| crystal | symmetry | system | method | result |
|---|---|---|---|---|
| Fe5Co6Al(101) | Immm, no. 71 | - | r2SCAN | electron work function 4.37 eV |
| Zr5Sb3(10-12) | P63/mcm, no. 193 | - | r²SCAN+rVV10 | surface energy 1.38 J/m² |
| Ba3Mo2O9 | Cm | - | HSE06 | magnetization M 0.00 Bohr magnetons per atom |
| YMg4Pd | Pmma, no. 51 | fluorine interstitial | r2SCAN | binding energy (BE) of one additional F atom 4.82 eV; excess volume of the cell with one added F atom over the pristine cell 6.1 Å^3; M_tot(host cell + one F atom) − M_tot(host cell) 0.00 μB |
| Ti6Zn2N | P-3m1 | (10-10) surface | r2SCAN | surface energy 1.99 J/m² |
| Pt2CuSn | P4/mmm, no. 123 | - | r2SCAN | shear modulus G 62 GPa; Young modulus 168 GPa |
| Ba3YRu2O9 | P63/mmc | (10-11) surface | r2SCAN | hydrogen adsorption energy calculated with the r²SCAN functional -1.255 eV; E_ads of CO (r2SCAN) -2.08 eV; E_ads(H) − E_ads(CO) (r²SCAN) 0.82 eV |
| LuTe3 | Cmcm, no. 63 | - | r²SCAN+rVV10 | mean atomic volume 29.1 Å³/atom |